According to TASK, a neutral vacancy on the aluminum sublattice (site 3 of 5) in GaAl7N8 (Amm2, No. 38) (calculated in a cell of 48 atoms) has a calculated largest eigenvalue gap in the neighborhood of the Fermi level of 4.162 eV and a calculated ε(lowest unoccupied) − ε(highest occupied) of 0.000 eV.

At the TPSS level, the (010) surface plane of Al3PAs2 (Imm2, No. 44) (film thickness 6.0 Å) shows a surface energy per unit area of 0.81 J m-2.

At the DFT (PBEsol) level, TiRhCuAl (F-43m, No. 216) shows a N(E) within ~0.4 eV of EF of 0.692 states/eV per atom.

At the r2SCAN meta-GGA level, Cu4Hg2Ge2Te7S (P1, No. 1) shows a density of 6.507 g/cm^3, an average nearest-neighbour interatomic distance of 2.520 Å, a lattice constant a of 7.017 Å, a unit-cell parameter b of 7.297 Å, a unit-cell edge length c of 8.603 Å and an average distance from S to its 4 nearest neighbors of 2.423 Å.

At the HSE06 hybrid DFT level, the (100) surface of LaYBC2 (I4mm) (5.6 Å film) shows a calculated band gap of 0.00 eV.

According to DFT (PBEsol), K3Na2I5 (Immm, No. 71) has a volume of 38.9 Å³/atom.

At the PET-OMat-S (machine-learned potential) level, silver-site lithium in AgAl6 (R-3m, No. 166) (site fraction 1/4) shows a substitution energy E_sub of -0.53 eV.

At the HLE17 level, Mg2CdHgSe4 (I-4) shows a direction-averaged hole mass mh (harmonic mean) of 0.495 m_0.

At the HSE12 level, iridium-site platinum in W3Mo3RuIr (R3, No. 146) (site fraction 1/4) shows a N(E) within ~0.4 eV of EF of 0.678 states/eV per atom.

According to PBEsol+DMFT, a sheet of Zr2VSe6 (R-3) (1 layer) has a maximum dynamically screened moment of a d shell in the paramagnetic state of 1.311 μB, a maximum short-time (τ = 0) d-shell moment of 2.038 μB and a mass enhancement m*/m of 2.153.

According to DFT (PBEsol), Mg6ZnAl (Cmmm, No. 65) has a N(E) within ~0.4 eV of EF of 0.390 states/eV per atom.

According to MACE-MPA-0+D3(BJ) (machine-learned potential), a neutral vacancy on the zinc sublattice (site 1 of 4) in MgZn7O8 (C2, No. 5) (32-atom host supercell, chemical potentials taken from the elemental phases) has a defect formation enthalpy ΔHf of 4.76 eV.

At the HSE06 hybrid DFT level, the (100) surface plane of KScRu2O6 (Imm2, No. 44) (film thickness 11.3 Å) shows a highest spin moment of any atom of 1.236 μB.

At the HSE06 hybrid DFT level, cobalt-site iron in Li2CoGeS4 (Pc, No. 7) (site fraction 1/4) shows a calculated largest eigenvalue gap in the neighborhood of the Fermi level of 2.837 eV, a calculated ε(lowest unoccupied) − ε(highest occupied) of 2.837 eV, a net μ_spin per cell of 13 μB and a highest spin moment of any atom of 3.543 μB.

According to PBEsol+SOC, Fe2Co2Al7 (C2/m, No. 12) has a magnetic moment of 0.18 μB/atom.

According to DFT (PBEsol), silicon-site gallium (9-fold site) in Nb5Si3 (Fmmm, No. 69) (site fraction 1/12) has a substitution energy E_sub of 0.92 eV.